trigonal N2 Sr1 Zn2 (space group P-3m1, no. 164) by DFT-r2SCAN -> electron band mass 0.14 m₀
YGeSbO6 (space group P312) by DFT-r2SCAN -> electron band mass 0.44 m₀
tetragonal Hf1 N2 Sr1 (space group P4/nmm, no. 129) by DFT-r2SCAN -> electron band mass 0.35 m₀
monoclinic Ag4 P2 S7 (space group C2/c, no. 15) by DFT-r2SCAN -> electron band mass 0.39 m₀
orthorhombic Ga1 Ge1 O5 Y1 (space group Pbam, no. 55) by DFT-r2SCAN -> electron band mass 0.39 m₀
rhombohedral Al2 Mg1 Se2 Te2 (space group R-3m, no. 166) by r2SCAN+rVV10 -> electron band mass 0.35 m₀
HfGeTe4 (space group Pmn21) by DFT-r2SCAN -> electron band mass 0.54 m₀
trigonal Ge1 In4 S4 Si1 (space group P-3m1, no. 164) by DFT-r2SCAN -> electron band mass 0.31 m₀